| Crystal | Method | Remark | Result |
|---|---|---|---|
| Ni(111) on SrO-ended SrTiO3(001) (cubic perovskite structure) | r2SCAN+rVV10 with HSE06 band edges | - | n-type barrier height 0.95 eV |
| Pb(111) on Ca-ended CaSnO3(010) (orthorhombic perovskite structure) | r2SCAN+rVV10 with HSE06 band edges | - | n-type barrier height 0.81 eV |
| Ni<sub>3</sub>Ge contact on 4H-SiC(0001) | r2SCAN with HSE06 band edges | this method failed its lab check | n-type barrier height 1.26 eV; p-type barrier height 1.87 eV |
| monoclinic MoTe<sub>2</sub>(001) deposited on ZnSnF<sub>6</sub>(01-12) | r2SCAN+rVV10 with HSE06 band edges | this method failed a lab check: a barrier's change between two metals on one substrate | n-type barrier height 0.18 eV; p-type barrier height 6.14 eV |
| Ni<sub>5</sub>Ga<sub>3</sub> contact on F-terminated diamond(100) | r2SCAN with HSE06 band edges | this method failed its lab check | n-type barrier height 1.38 eV; p-type barrier height 3.92 eV |
| TiSi<sub>2</sub>(010) [Cmcm] deposited on InGaAs<sub>2</sub>(100) [zincblende (110)] | r2SCAN+rVV10 with HSE06 band edges | this method failed a lab check: a barrier's change between two metals on one substrate | n-type barrier height 0.05 eV; p-type barrier height 0.51 eV |
| 1T-TaS<sub>2</sub>/ML SnS<sub>2</sub> | r2SCAN+rVV10 with HSE06 band edges | this method failed a lab check: a barrier's change between two contacts, against spectra | n-type barrier height 0.343 eV; p-type barrier height 2.121 eV |
| TiRh<sub>3</sub> contact on Si(110) | r2SCAN with HSE06 band edges | this method failed its lab check | n-type barrier height 0.61 eV; p-type barrier height 0.51 eV |